DFT results

| compound | symmetry | method | result |
|---|---|---|---|
| Na5UO6 | C2/m | r2SCAN | average on-site harmonic force constant for sodium 61 N/m; average on-site harmonic force constant for uranium 694 N/m; average on-site harmonic force constant for oxygen 126 N/m |
| PbAlO$_{4}$B | Pnma | r2SCAN | average on-site harmonic force constant for lead 155 N/m; average on-site harmonic force constant for aluminum 313 N/m; average on-site harmonic force constant for boron 621 N/m; average on-site harmonic force constant for oxygen 324 N/m |
| L12 Mn$_{3}$Ge | - | r2SCAN | average on-site harmonic force constant for manganese 128 N/m; average on-site harmonic force constant for germanium 120 N/m |
| gamma-lithium iron(III) oxide | - | r2SCAN+U | average on-site harmonic force constant for lithium 63 N/m; average on-site harmonic force constant for iron 242 N/m; average on-site harmonic force constant for oxygen 178 N/m |
| Ni5O6 | C2/m | r2SCAN+U | average on-site harmonic force constant for nickel 272 N/m; average on-site harmonic force constant for oxygen 193 N/m |
| CuGa2Cl8 | P21/c | r2SCAN+rVV10 | average on-site harmonic force constant for copper 119 N/m; average on-site harmonic force constant for gallium 236 N/m; average on-site harmonic force constant for chlorine 98 N/m |
| Sc$_{3}$As$_{2}$S | Immm | r2SCAN | average on-site harmonic force constant for scandium 112 N/m; average on-site harmonic force constant for arsenic 158 N/m; average on-site harmonic force constant for sulfur 111 N/m |
| Be$_{2}$TeSe | I$\bar{4}$2d | r2SCAN | average on-site harmonic force constant for beryllium 113 N/m; average on-site harmonic force constant for tellurium 158 N/m; average on-site harmonic force constant for selenium 156 N/m |
| CdHg$_{2}$Se$_{2}$S | Cmc2$_{1}$ | r2SCAN+rVV10 | average on-site harmonic force constant for mercury 67 N/m; average on-site harmonic force constant for cadmium 90 N/m; average on-site harmonic force constant for selenium 112 N/m; average on-site harmonic force constant for sulfur 117 N/m |
| Mo$_{2}$CaO$_{4}$ | Fd$\bar{3}$m | r2SCAN+U | average on-site harmonic force constant for calcium 154 N/m; average on-site harmonic force constant for molybdenum 338 N/m; average on-site harmonic force constant for oxygen 188 N/m |
| Zn2GeSiN4 | I-4 | r2SCAN | average on-site harmonic force constant for zinc 167 N/m; average on-site harmonic force constant for germanium 457 N/m; average on-site harmonic force constant for silicon 537 N/m; average on-site harmonic force constant for nitrogen 347 N/m |
| SmSF | P4/nmm | r2SCAN | average on-site harmonic force constant for samarium 159 N/m; average on-site harmonic force constant for sulfur 124 N/m; average on-site harmonic force constant for fluorine 86 N/m |
| Cs$_{4}$SiTe$_{4}$ | P$\bar{4}$3n | r2SCAN+rVV10 | average on-site harmonic force constant for cesium 23 N/m; average on-site harmonic force constant for silicon 175 N/m; average on-site harmonic force constant for tellurium 70 N/m |
| Zr2Pd2InSb | I-42d | r2SCAN | average on-site harmonic force constant for zirconium 156 N/m; average on-site harmonic force constant for palladium 149 N/m; average on-site harmonic force constant for indium 135 N/m; average on-site harmonic force constant for antimony 151 N/m |
| calcium thioaluminate | Fddd | r2SCAN | average on-site harmonic force constant for calcium 50 N/m; average on-site harmonic force constant for aluminum 214 N/m; average on-site harmonic force constant for sulfur 149 N/m |
| TaAg$_{6}$F$_{12}$ | R$\bar{3}$ | r2SCAN | average on-site harmonic force constant for silver 80 N/m; average on-site harmonic force constant for tantalum 651 N/m; average on-site harmonic force constant for fluorine 97 N/m |
| Na$_{3}$GaH$_{2}$P$_{2}$O$_{9}$ | C2/m | r2SCAN | average on-site harmonic force constant for sodium 60 N/m; average on-site harmonic force constant for gallium 294 N/m; average on-site harmonic force constant for hydrogen 245 N/m; average on-site harmonic force constant for phosphorus 1032 N/m; average on-site harmonic force constant for oxygen 365 N/m |
| Ba2MnTe3 | Pnma | r2SCAN+rVV10 | average on-site harmonic force constant for barium 57 N/m; average on-site harmonic force constant for manganese 84 N/m; average on-site harmonic force constant for tellurium 72 N/m |
| W$_{2}$NaK$_{3}$O$_{8}$ | C2/c | r2SCAN | average on-site harmonic force constant for potassium 38 N/m; average on-site harmonic force constant for sodium 50 N/m; average on-site harmonic force constant for tungsten 1084 N/m; average on-site harmonic force constant for oxygen 265 N/m |
| In$_{4}$CdSb$_{4}$Se | R3m | r2SCAN+rVV10 | average on-site harmonic force constant for cadmium 63 N/m; average on-site harmonic force constant for indium 119 N/m; average on-site harmonic force constant for antimony 135 N/m; average on-site harmonic force constant for selenium 90 N/m |
| PdLi | P$\bar{6}$m2 | r2SCAN | average on-site harmonic force constant for lithium 49 N/m; average on-site harmonic force constant for palladium 111 N/m |
| SmBr3 | Cmcm | r2SCAN+rVV10 | average on-site harmonic force constant for samarium 124 N/m; average on-site harmonic force constant for bromine 71 N/m |
| TiFeSb | F-43m | r2SCAN | average on-site harmonic force constant for titanium 106 N/m; average on-site harmonic force constant for iron 166 N/m; average on-site harmonic force constant for antimony 167 N/m |
| Ti$_{6}$Ba$_{2}$O$_{13}$ | C2/m | r2SCAN+U | average on-site harmonic force constant for barium 87 N/m; average on-site harmonic force constant for titanium 333 N/m; average on-site harmonic force constant for oxygen 190 N/m |
| Zn$_{4}$CdTe$_{4}$S | Imm2 | r2SCAN+rVV10 | average on-site harmonic force constant for cadmium 83 N/m; average on-site harmonic force constant for zinc 91 N/m; average on-site harmonic force constant for tellurium 126 N/m; average on-site harmonic force constant for sulfur 130 N/m |
| Er$_{2}$B$_{2}$O$_{5}$Cl$_{2}$ | Pbam | r2SCAN | average on-site harmonic force constant for erbium 238 N/m; average on-site harmonic force constant for boron 640 N/m; average on-site harmonic force constant for oxygen 366 N/m; average on-site harmonic force constant for chlorine 60 N/m |
| Sr6BiFe(BO3)6 | R-3 | r2SCAN+U | average on-site harmonic force constant for strontium 112 N/m; average on-site harmonic force constant for bismuth 190 N/m; average on-site harmonic force constant for iron 249 N/m; average on-site harmonic force constant for boron 612 N/m; average on-site harmonic force constant for oxygen 291 N/m |
| cerium oxychloride | P4/nmm | r2SCAN+U | average on-site harmonic force constant for cerium 184 N/m; average on-site harmonic force constant for oxygen 144 N/m; average on-site harmonic force constant for chlorine 55 N/m |
| LaY3O6 | Ia-3 | r2SCAN | average on-site harmonic force constant for lanthanum 222 N/m; average on-site harmonic force constant for yttrium 236 N/m; average on-site harmonic force constant for oxygen 148 N/m |
| MnCu$_{6}$La$_{4}$S$_{10}$ | P$\bar{1}$ | r2SCAN | average on-site harmonic force constant for lanthanum 113 N/m; average on-site harmonic force constant for copper 59 N/m; average on-site harmonic force constant for manganese 47 N/m; average on-site harmonic force constant for sulfur 110 N/m |
| CuAu-I AlInAs$_{2}$ | - | r2SCAN+rVV10 | average on-site harmonic force constant for indium 143 N/m; average on-site harmonic force constant for aluminum 149 N/m; average on-site harmonic force constant for arsenic 165 N/m |
| RhPtAgO$_{4}$ | Imma | r2SCAN | average on-site harmonic force constant for silver 69 N/m; average on-site harmonic force constant for platinum 624 N/m; average on-site harmonic force constant for rhodium 495 N/m; average on-site harmonic force constant for oxygen 246 N/m |